LiOH (001) (P4/nmm)/BaO (100) (Fm-3m) heterojunction | r²SCAN+rVV10 with HSE06 band edges | valence band offset E_v(LiOH) − E_v(BaO) -2.36 eV | conduction band offset E_c(LiOH) − E_c(BaO) 0.601 eV
Fe (111) (Im-3m)/RbSmO2 (0001) (R-3m) | r²SCAN+rVV10 with HSE06 band edges (remark: this method failed a lab check: a barrier's change between two metals on one substrate; 4f levels left out) | Schottky barrier height for electrons 4.16 eV | Schottky barrier height for holes 0.724 eV
GaAs/Al0.9375Ga0.0625As0.6875P0.3125, (001) orientation, at the in-plane lattice constant of GaAs | HSE06 + SOC | conduction band offset E_c(Al0.9375Ga0.0625As0.6875P0.3125) − E_c(GaAs) -0.0286 eV | valence band offset E_v(GaAs) − E_v(Al0.9375Ga0.0625As0.6875P0.3125) 0.648 eV | calculated energy gap of GaAs 1.30 eV | calculated energy gap of Al0.9375Ga0.0625As0.6875P0.3125 1.92 eV
Ti2GaC (10-10) (P6_3/mmc) covered by Sn (101) (I4_1/amd), lattice match 3 | r²SCAN+rVV10 | work of separation W_sep 1.68 J/m^2 | shortest nearest-neighbor distance across the interface 2.30 angstrom | contact potential difference V_CPD 0.0100 eV
Bi2MoO6 (120) (Pca2_1) covered by YTaO4 (001) (P2/c) | r²SCAN+rVV10 | work of separation W_sep 1.03 J/m^2 | shortest nearest-neighbor distance across the interface 2.19 angstrom | interface dipole potential 0.481 eV
Os (0001) on wolframite-type ZnWO4 (010) | r²SCAN+rVV10 | interfacial distance 2.03 angstrom
SnO (001) (P4/nmm)/La2GeI2 (0001) (R-3m) heterojunction | r²SCAN+rVV10 with HSE06 band edges | valence band offset E_v(SnO) − E_v(La2GeI2) 0.439 eV | conduction band offset E_c(SnO) − E_c(La2GeI2) 0.0453 eV
film of a-Ba0.7La0.3O1.15 on GaN | r²SCAN with hybrid band edges (remark: a learned potential made the glass; this method failed a lab check: barrier for electrons) | conduction band offset (CBO, barrier for electrons) 1.23 eV
GaAs0.375P0.625/Al0.625Ga0.375As, (001) orientation, at the in-plane lattice constant of GaAs | HSE06 + SOC | conduction band offset E_c(Al0.625Ga0.375As) − E_c(GaAs0.375P0.625) 0.0810 eV | valence band offset E_v(GaAs0.375P0.625) − E_v(Al0.625Ga0.375As) 0.192 eV | calculated energy gap of GaAs0.375P0.625 1.68 eV | calculated energy gap of Al0.625Ga0.375As 1.95 eV
ZnSe (110) (F-43m) covered by MoO2 (101) (P4_2/mnm) | r²SCAN+rVV10 | shortest nearest-neighbor distance across the interface 1.91 angstrom | interface dipole potential -0.791 eV
calcite-type gallium borate [R-3c, #167] | DFT (r2SCAN) | magnetization M 0.00 Bohr magnetons per atom
CH/Mo0.25W0.75Se2 van der Waals heterostructure | HSE06 with r²SCAN's spin-orbit shift | calculated energy gap of Mo0.25W0.75Se2 1.74 eV | calculated energy gap of CH 4.32 eV
Ni2B (110) (I4/mcm) covered by Li (100) (Im-3m) | r²SCAN+rVV10 | work of separation W_sep 2.67 J/m^2 | shortest nearest-neighbor distance across the interface 2.17 angstrom | contact potential difference V_CPD -1.71 eV
SrIn2P2 (0001) (P6_3/mmc)/SrF2 (111) (Fm-3m) heterojunction | r²SCAN+rVV10 with HSE06 band edges | valence band offset E_v(SrIn2P2) − E_v(SrF2) 5.23 eV | conduction band offset E_c(SrIn2P2) − E_c(SrF2) -2.84 eV
GeBi2Te4/HfNI van der Waals heterostructure | r²SCAN+rVV10 with HSE06 band edges (remark: this method failed a lab check: barrier for holes) | valence band offset E_v(HfNI) − E_v(GeBi2Te4) 0.0813 eV
Pa-3 RuTe2(110) on F-43m GaP(110) | r²SCAN+rVV10 with HSE06 band edges | valence band offset E_v(RuTe2) − E_v(GaP) -0.383 eV | conduction band offset E_c(RuTe2) − E_c(GaP) -1.89 eV